Calculated properties

Task: estimate the DFT (r2SCAN) result for orthorhombic CaGa (Cmcm).
Answer: enthalpy of formation -0.54 eV/atom

Q: What does DFT (r2SCAN) give for orthorhombic CaCdPd (Pnma)?
A: The enthalpy of formation is -0.63 eV/atom.